First-principles data

Within r2SCAN, from the optical spectrum, La3Bi7 [#65] is found to have a plasma energy of the free electrons of 4.38 eV.
Within DFT-r2SCAN, SmPd2Ge(101) surface [#62] is found to have a work function of 3.10 eV.
ZnBeGe2N4 [#7] (temperature: 900, bands: hse06, carriers: electrons, doping: 19) was studied in strained cells' levels (r2SCAN, without spin-orbit coupling), where its electrons' deformation potential equals 6.1 eV.
orthorhombic Cu2ZnSiSe4 was studied in DFT-r2SCAN, where its electron-phonon coupling λ with 0.05 holes per atom in r2SCAN equals 0.13, its logarithmic mean energy of the phonons that couple with 0.05 holes per atom in r2SCAN equals 13.1 meV, its superconducting temperature by anisotropic theory with 0.05 holes per atom in r2SCAN equals 0.0 K and its superconducting temperature with 0.05 holes per atom in r2SCAN equals 0.0 K.
NiAs-type CuSn [P63/mmc] was studied in DFT-r2SCAN, where its bulk modulus equals 90 GPa.
Within AMSET without the carriers' screening of phonons (r2SCAN's bands fitted to HSE06's, with spin-orbit coupling), CuVO4 [#74] is found to have a mobility of electrons at 600 K by AMSET of 1 cm²/(V s), a peak power factor with electrons at 600 K by AMSET of 3.6 μW/(cm K²), a Seebeck coefficient with 10¹⁹ electrons per cm³ at 600 K by AMSET of -584 μV/K, a peak figure of merit with electrons at 600 K for an assumed lattice of 0.21, a mobility of electrons at 600 K by AMSET along the second-best axis of 0.0 cm²/(V s) and a rate at which polar phonons scatter electrons in the pure crystal at 600 K of 700.6 per ps.
CuHg2AlTe4 [Pmn21] was studied in r2SCAN+rVV10, where its bulk modulus equals 49 GPa.
Within an index that was given by hand, rhombohedral Al4C3 (gap: HSE06, wavelength: 248, period: 100, width: 30, height: 150) (remark: with an index that was given by hand) is found to have a wire-grid extinction ratio at 248 nm of 42.0 dB, a wire-grid transmittance at 248 nm of 38 %, a film's refractive index n at 248 nm of 3.21 and a film's extinction coefficient k at 248 nm of 2.19.